Formula	Case	Method	Remark	Result
amorphous In-Ga-O with In:Ga = 2:1	H atom (neighbours In at 1.88 Å (which has 5 O), In at 2.07 Å (5 O); nearest O at 2.55 and 2.58 Å) at an O vacancy holding one H (charge -1; as H on metal; the missing O was bonded to 4 In; nearest metals In at 2.1 Å, In at 2.2 Å, In at 2.3 Å, In at 2.4 Å and Ga at 2.7 Å)	LAK on r2SCAN geometries	such values missed their lab check, which had only other elements; a learned potential made the glass; it may ionize in a larger cell; metals trap two of the electrons, and in HSE06 such forms are almost never as stable as charge +1; the sign means little, as η is near 1	²H quadrupolar coupling constant (C_Q) 0.033 MHz; EFG tensor asymmetry 0.96
the reaction RhCp(CO)2* → Rh(CO)2* + (Cp)* on Rh(111) precovered with 5.7 CO per nm²	1.57 nm² cell	rev-vdW-DF2	this method missed its lab check on clean surfaces' barriers; DFT didn't follow the whole path	activation barrier relative to the adsorbed reactant 0.70 eV; E_a,app (from the gas-phase reactant) -2.69 eV